First-principles data

crystal, system, theory, remark, result
hexagonal NbB₂(101̄1)/cubic BaNbO₃(100), -, r²SCAN+rVV10, -, work of separation 1.94 J/m²; shortest distance across 2.20 Å; contact potential 2.02 eV
Al-terminated LiAlO₂(101) (γ-LiAlO2 type) with a Fe(110) overlayer, -, r²SCAN+rVV10, this method failed a lab check: a work of adhesion's change between two substrates, work of separation 1.85 J/m²; work of adhesion (at most twice the metal's surface energy) 1.85 J/m²; contact angle 110 degrees
a-HfO₂–largely disordered HfOs interface, -, r2SCAN, a learned potential made the glass; this method failed its lab check, effective work function 3.876 eV
P63mc ZnO(10-10) on Pmc21 AlInN2(010) [wurtzite (10-10)], -, r²SCAN+rVV10, -, work of separation 3.03 J/m²; shortest distance across 1.98 Å; interface dipole 0.32 eV
Pnma Ru2Si(010) on I-42d CuBS2(101), -, r²SCAN+rVV10, this method failed a lab check: work of separation, work of separation 1.95 J/m²
monoclinic Ga₂O₃(100)/tetragonal AlInP₂(100) [zincblende (110)] heterojunction, -, r²SCAN+rVV10 with HSE06 band edges, -, valence offset (film less substrate) -2.87 eV; conduction offset (film less substrate) -0.89 eV
RhSi on a BP(001) substrate, -, r²SCAN with HSE06 band edges, this method failed a lab check: a barrier's change between two contacts on one III–V crystal; this method failed a lab check: a barrier's change between two nitrides or other such compounds on Si or Ge, electron barrier 1.31 eV; hole barrier 0.63 eV
PtSi(111) (MnP type) with an Ir(001) overlayer, -, r²SCAN+rVV10, -, spacing 1.87 Å
"a-Al₂O₃–crystalline Ru₃Pt interface, interfacial oxygen 4.5 nm⁻²", -, r2SCAN, a learned potential made the glass; this method failed its lab check, effective work function 5.847 eV
Fm-3m Na2O(110) on Pbca ZnAs(010), -, r²SCAN+rVV10, -, work of separation 0.97 J/m²; shortest distance across 1.86 Å; interface dipole -1.92 eV
MAX-phase Ti₂GaN(0001)/tetragonal BaSrTi₂O₆(100) [perovskite (110)], -, r²SCAN+rVV10, -, shortest distance across 1.99 Å; interface dipole 1.14 eV
hexagonal MoS₂(0001)/cubic GaP(110) heterojunction, -, r²SCAN+rVV10 with HSE06 band edges, -, valence offset (film less substrate) 0.19 eV; conduction offset (film less substrate) -0.57 eV
F-43m GaP(111)B on R-3m YOF(0001), -, r²SCAN+rVV10, -, work of separation 0.50 J/m²; shortest distance across 1.92 Å; interface dipole 0.66 eV
monolayer antimonene in contact with Co(101̄0), -, r²SCAN+rVV10 with HSE06 band edges, "the sheet didn't stay whole; this method failed a lab check: a barrier's change between two contacts, against spectra", electron barrier 1.004 eV; hole barrier 0.465 eV
"LuSi on a Si(001) substrate, with Sb segregated at the interface", -, r²SCAN with HSE06 band edges, this method failed its lab check, electron barrier 0.24 eV; hole barrier 0.88 eV
PdGe on Cd2SeTe(110), -, r²SCAN with HSE06 band edges, this method failed a lab check: a barrier's change between two contacts on one III–V crystal; this method failed a lab check: a barrier's change between two nitrides or other such compounds on Si or Ge, electron barrier -0.11 eV; hole barrier 1.20 eV
cubic ZrO₂(110)/tetragonal InGaP₂(100) [zincblende (110)], -, r²SCAN+rVV10, -, work of separation 0.79 J/m²; shortest distance across 2.10 Å; interface dipole -0.85 eV
Pt on a CdSe(101̄0) substrate, -, r2SCAN, -, interface energy 0.81 J/m²
amorphous SiO2/largely crystalline HfO2 with an oxide layer of 50% Ba and 50% La, -, r²SCAN with HSE06's opening, a learned potential made the glass, computed slab gap 4.833 eV
"K₀.₅Na₀.₅Ta₀.₂₅Nb₀.₇₅O₃/Ba₀.₅Pb₀.₅Ti₀.₇₅Ge₀.₂₅O₃ heterojunction, pseudomorphic on K₀.₅Na₀.₅Ta₀.₂₅Nb₀.₇₅O₃(001)", -, a dielectric-dependent hybrid + spin-orbit coupling, this method failed a lab check: barrier for electrons, electron barrier from the first layer into the second 0.370 eV
monoclinic TaSe₃(101̄) contact to rhombohedral LaSb₅O₁₂(101̄1), -, r²SCAN+rVV10 with HSE06 band edges, this method failed a lab check: a barrier's change between two metals on one substrate, electron barrier 3.30 eV; hole barrier 1.40 eV
Os on a GaP(001) substrate, -, r²SCAN with HSE06 band edges, this method failed a lab check: a barrier's change between two contacts on one III–V crystal; this method failed a lab check: a barrier's change between two nitrides or other such compounds on Si or Ge, electron barrier 0.99 eV; hole barrier 1.24 eV
vertical ZrNCl/In2Se3-oct heterostructure of monolayers, -, r²SCAN+rVV10 with HSE06 band edges, this method failed a lab check: barrier for holes, hole barrier from the lower sheet into the upper 0.503 eV
substitutional As on Ge or Si sites at the Si₀.₅Ge₀.₅/Si(111) interface, sheet concentration of 1.95×10¹⁴ atoms/cm², HSE06, the alloy is an ordered stand-in, "energy relative to the main interface site (in place of Si, in the interior of Si) -0.01 eV; energy relative to the main interface site (in place of Si, in the third atomic layer of Si) 0.00 eV; energy relative to the main interface site (in place of Si, in the second atomic layer of Si) 0.02 eV; energy relative to the main interface site (in place of Ge, in the interior of Si0.5Ge0.5) 0.08 eV"